[ωB97X-D3(BJ)] reactant complex of the gas-phase protolysis Cu(hfac)(vtms) + H2O2 → Cu(vtms)(OOH) + Hhfac, singlet; Hhfac: hexafluoroacetylacetone (enol), hfac: hexafluoroacetylacetonate, vtms: vinyltrimethylsilane, SiC5H12: separation of the hydrogen and oxygen atoms between which the reaction forms a bond = 1.92 angstrom, Mayer bond order (MBO) of the H–O bond created during the reaction = 0.04
[PBEsol ΔSCF on HSE06 geometries] (001)Si/HfO2 structure, Hf atom (bonded to 5 O at 2.02 to 2.18 Å; 2.1 Å from the defect's centre; 2.5 Å into the amorphous HfO2 from the interface) at an O vacancy (charge 0; 2.7 Å into the amorphous HfO2 from the interface) in a stack (remark: atoms' shifts narrowly missed their lab check; one small model of the interface; the frozen core made Hf's shifts 21% too large in test molecules): XPS binding-energy shift of Hf 4f from the same atom's defect-free value = -0.37 eV, Hf 4f core-level shift in the initial-state approximation, with respect to the same atom in the absence of the defect = 0.01 eV, ΔEB^final(Hf 4f), screening term only, vs. the same atom without the defect = -0.38 eV
[LAK on r²SCAN geometries] amorphous InGaZnO4 of low density (5.24 g/cm³), O atom (bonded to 2 Ga and 1 Zn; 3.59 Å from the defect) at interstitial H (charge +1; as a hydroxyl; nearest metals Zn at 2.5 Å, In at 2.7 Å, Zn at 3.0 Å, Zn at 3.1 Å and Ga at 3.4 Å) (remark: such values missed their lab check; a learned potential made the glass; includes a lasting rearrangement of the glass): ¹⁷O quadrupolar coupling constant C_Q = 3.31 MHz
[r²SCAN+rVV10] Ta adatom on freestanding h-BN monolayer with a B vacancy, biaxially stretched by 4%, at the first-order saddle point of the penetration path: d⊥ from the sheet mid-plane = 0.01 angstrom, Ta Bader charge = 1.61 e, Hirshfeld spin population of Ta, N↑ − N↓ = 0.00 Bohr magnetons, total magnetic moment = 0.0 Bohr magnetons, shortest Ta-N distance = 1.88 angstrom, sheet deformation energy = 0.74 eV
[DD-PBE0 on HSE06 geometries] sinoite (disilicon dinitride oxide), Al_{Si}–O_{N} complex, charge -1, spin 1/2, about C1 symmetry, nucleus: O with 1 Si at 1.59 Å and 1 Al at 1.74 Å, part of the defect, 2.73 Å from the atom with the most spin (remark: this charge is never the stable one): isotropic hyperfine interaction with the oxygen-17 nucleus = 0.39 MHz, uniaxial hyperfine constant b of the oxygen-17 nucleus (A∥ = a + 2b) = -0.17 MHz, CQ(¹⁷O) = -3.34 MHz, net spin within the atom's Voronoi cell = 0.000 electrons
[DD-r²SCAN] CuAu-I ordered GaInAs2, In_{As}, ordered alloy, lowest-energy configuration for each charge state (remark: the spin is unsure; not checked against measurements): ΔV_rel (q = +2, EF = EV) = 19.8 Å^3, defect relaxation volume in charge state +2 at EF = E_CBM = 51.7 Å^3, gradient of formation energy against tensile biaxial strain, (001) plane, charge +2, p-type limit (EF at VBM) = -171 meV/%, lower limit over orientations of the formation energy vs. tensile strain slope, [100] uniaxial stress in the tetragonal setting, charge +2, Fermi energy at the valence band edge = -157 meV/%, maximum strain derivative of the defect formation energy over orientations, uniaxial tension along [100] of the tetragonal cell, charge state +2, Fermi level at the VBM = -11 meV/%
[DD-PBE0 on HSE06 geometries] baddeleyite-type hafnium oxide, C_{O}–Si_{Hf} complex, charge -1, spin 1/2, on the O site with 4 Hf at a mean 2.20 Å, about C1 symmetry, nucleus: C with 1 Si at 1.85 Å and 3 Hf at 2.33 to 2.51 Å, part of the defect and with the most spin (remark: this charge is never the stable one): carbon-13 contact hyperfine coupling = 46.2 MHz, axial component b of the carbon-13 hyperfine tensor (A∥ = a + 2b) = 59.5 MHz, net spin within the atom's Voronoi cell = 0.711 electrons
[r²SCAN+rVV10//rev-vdW-DF2] reaction Hf(N(CH3)2)2(NH3)(Cp)* → Hf(N(CH3)2)2(Cp)* + NH3* on Hf/N-terminated HfN(100) (remark: the same calculation in rev-vdW-DF2 missed its lab check): activation energy (Ea) relative to the adsorbed reactant state = 0.32 eV
[transition-state theory on HSE06-D3(BJ)//r²SCAN+rVV10] β-Si3N4(0001) terminated with 6.0 NH2/nm² and 6.0 NH/nm², etch step (*N)SiF3 + HF(g) + H2O(g) → *NH + H2O(g) + SiF4(g) (HF breaking the last Si-N back bond, with H2O as the proton's relay; once the site has reacted with 2 HF; the site also has a dative bond), 1.50 nm² surface cell (remark: r2SCAN+rVV10 missed its lab check on barriers; the reference surface relaxed to a lower form): log10 k (k in s⁻¹) at 25 °C, starting from the adsorbed state = -9.0, log10 k (k in s⁻¹) at 250 °C, starting from the adsorbed state = 0.3, log10 k (k in s⁻¹) at 600 °C, starting from the adsorbed state = 5.3
[G0W0@ωB97X-D3(BJ)//ωB97X-D3(BJ)] gaseous LaCp2(SiH3), name: bis(cyclopentadienyl)(silyl)lanthanum (remark: not checked against measurements): negative of the energy of occupied level 7 relative to vacuum, counted from the highest, degenerate levels grouped = 13.3 eV, negative of the energy of occupied level 8 relative to vacuum, counted from the highest, degenerate levels grouped = 13.6 eV, negative of the energy of occupied level 9 relative to vacuum, counted from the highest, degenerate levels grouped = 15.9 eV, negative of the energy of occupied level 10 relative to vacuum, counted from the highest, degenerate levels grouped = 17.4 eV, negative of the energy of occupied level 11 relative to vacuum, counted from the highest, degenerate levels grouped = 17.9 eV, negative of the energy of occupied level 12 relative to vacuum, counted from the highest, degenerate levels grouped = 22.3 eV
[ωB97X-D3(BJ)] exchange reaction NiCl2(g) + SiH(CH3)3(g) → NiHCl(g) + SiCl(CH3)3(g): length of the reacting Ni–Cl bond in the first reactant = 2.07 angstrom, MBO(Ni–Cl) for the reacting bond in the first reactant = 1.15, Ni Hirshfeld charge (first reactant) = 0.41 e, length of the reacting Si–H bond in the second reactant = 1.49 angstrom, Mayer bond order in reactant 2 of the Si–H bond involved in the reaction = 0.94, charge on the silicon centre in the second reactant by Hirshfeld partitioning = 0.36 e
[PBEsol ΔSCF on r²SCAN+rVV10 geometries] bare amorphous Al2O3 substrate, surface Al atom (bonded to 5 O, and to F of the adsorbate; 0.9 Å below the adsorbate-free surface's top heavy atom) beside intact adsorbed WF6, adsorbed at an areal density of 0.90/nm² (remark: its lab check passed, but had no case like this; one small patch, and a learned potential made the glass; partly dissociated, with a bond stretched by over 18%; its calibration, in a metal, may not carry over; at best metastable, as a reacted form is lower): Al 2p3/2 binding energy (referenced to the vacuum level of the adsorbate-free surface, calibrated to one measured line) = 80.07 eV
[detailed balance with unit sticking on r²SCAN+rVV10//rev-vdW-DF2] CH3N(CH3)CHCH2 adsorbed on Al-terminated NiAl(100) (remark: the same calculation in rev-vdW-DF2 missed its lab check on binding energies): log10(kd/s⁻¹) for desorption at 200 °C = -8.4, log10(kd/s⁻¹) for desorption at 300 °C = -3.6, log10(kd/s⁻¹) for desorption at 400 °C = -0.2
[r²SCAN+rVV10] HfAl2O5 in the amorphous state, reaction Al-O + H2 → Al-H + H-O of one molecule with one Al-O bond, at one 1.79 Å bond picked as typical, with the attacked Al bonded to 4 O, and the leaving O to 2 Al and 2 Hf at angles of 107°, 109° and 110° to the bond, at the transition state (remark: a learned potential made the glass; other bonds change too; the attacked bond doesn't fully break): partial-Hessian imaginary frequency (remaining host atoms fixed) = 821 cm⁻¹, separation between the Al under attack and the departing O = 2.05 angstrom, internuclear distance r between the target aluminum and the molecule's hydrogen atom that attacks it = 1.85 angstrom, H–H separation between the attacking and transferring atoms of the molecule = 1.02 angstrom, interatomic distance between the departing O and the migrating H = 1.19 angstrom
[r²SCAN-D4/SMD//B3LYP-D4] the aqueous cleavage of the B-O bond of B(OH)F-OSi(OH)3 (a cluster model of borosilicate glass) by H2PO4⁻, 3 further explicit waters, etchant at 1 mol/L, associative path (remark: this method missed its lab check): activation free energy at 25 °C (largest rise from the reactants or any earlier minimum) = 38.6 kJ mol⁻¹, per-bond log10 TST rate (rate in s⁻¹) for 1 M etchant at T = 25 °C = 6.0
[HSE06] gallium arsenide, S_{As}–Zn_{Ga} complex, minimum-energy configuration at every charge state: ΔEf (q = 0) at a hydrostatic volume change ΔV/V0 = -1.5% = -31 meV, ΔEf (q = 0) at a hydrostatic volume change ΔV/V0 = +1.5% = 28 meV, change in defect formation energy at -2% biaxial strain in the (001) plane, most favorable orientation, charge state 0 = -57 meV, change in defect formation energy at +2% biaxial strain in the (001) plane, most favorable orientation, charge state 0 = 36 meV, change in defect formation energy at -1% strain under uniaxial stress along [110] for charge state 0, most favorable orientation = -13 meV, change in defect formation energy at +1% strain under uniaxial stress along [110] for charge state 0, most favorable orientation = 10 meV